Calculated properties

## CsRbNaBi (P6$_{3}$mc)
HSE06 results
calculated band gap E$_{g}$: 0.47 eV

## RuSbTe (Pmn2$_{1}$), 99Ru Mössbauer spectrum
r²SCAN results
Ru isomer shift δ (vs. Ru metal): -0.54 mm/s
nuclear quadrupole coupling constant of ruthenium: 0.60 mm/s
V$_{zz}$ at the Ru nucleus: 7.74 ×10²¹ V/m²
Ru-site field-gradient asymmetry parameter: 0.62